| Formula | Case | Functional | Remark | F-Si ICOHP (avg.), added F attached to 1 Si [eV] | Mean ICOBI per F–Si bond, added F with 1 Si neighbours |
|---|---|---|---|---|---|
| Br-terminated Si(100)-(2×1), one Br per dimer atom, after substituting F for 3.4 Br per nm² | lateral cell area of 1.18 nm² | r2SCAN+rVV10 | from a provisional projection | -8.15 | 0.67 |
| initially bare 4H-SiC(11-20) slab + 7.5 F nm⁻² | lateral cell area of 1.07 nm² | r2SCAN+rVV10 | from a provisional projection | -8.88 | 0.68 |